MoZrSi$_4$C$_6$ (Pmm2, #25), Nb atom occupying a Zr lattice site, 1 out of 4 by OFR2 => DOS near E$_F$ (about ±0.4 eV) 0.227 states/eV per atom